DFT results

monoclinic CaAgGa4(110) surface (C2/m), 10.2 Å thick layer by GGA-PBEsol => work function 4.13 eV
rhombohedral Ba2SrTeO6 (R-3), yttrium substitutional on barium, 1 out of 8 by WC => computed widest gap near the Fermi level 2.349 eV, computed gap between filled and empty levels 0.000 eV
CoAl2 (P4/mmm), Sn substituting for Al, 1 in 16 by HSEsol => density of states within about 0.4 eV of the Fermi level 0.328 states/eV per atom
monoclinic In4Al7GeAs10Sb2 (Pm), near configuration by HSE => computed gap between filled and empty levels 0.000 eV
trigonal Cd8Se5Te3 (P3m1), neutral native selenium interstitial, 48-atom simulation cell, with respect to the elemental phases by r2SCAN+SOC (remark: doubtful: it includes the strain energy of another functional's geometry) => defect formation energy 1.29 eV
tetragonal PtPd12Bi3 (P4/mmm), neutral palladium vacancy (site 3 of 5), 32-atom simulation cell by r²SCAN => mean outward shift of the defect site's first shell of neighbours -0.029 Å, largest shift of a host atom 0.063 Å
trigonal KRhSe2(10-10) surface (P-3m1), 9.9 Å thick layer by LAK (remark: doubtful: it includes the strain energy of another functional's geometry) => surface energy 0.46 J/m²
CuBC4N4 (P-43m), Al substituting for Cu, 1 in 4 by r²SCAN => net spin moment of the cell 2 μB, largest spin moment on one atom 0.094 μB